Calculated properties

According to r2SCAN, TmCu4Ag (F-43m) has a K_0 of 125 GPa.

At the r2SCAN+rVV10 level, Cu3InO6 (Cmmm) shows a K_0 of 196 GPa.